DFT results

| compound | space group | functional | remark | mixing energy relative to Cs2Tl2Te2S and Cs2Tl2Te2Se in the C2/m structure [meV/atom] |
|---|---|---|---|---|
| triclinic Tl4Cs4Te4SeS | P-1 | PBEsol | doubtful: the cell and its end members may not have kept one structure | 1.176 |